Simulation summary

formula, space group, functional, remark, top optical phonon [cm-1]
intermetallic FePd, "R-3m, No. 166", MACE-MPA-0 (machine-learned potential), without LO-TO splitting, 225
CdHgSTe, "P3m1, No. 156", PET-OMAD-S (machine-learned potential), without LO-TO splitting, 237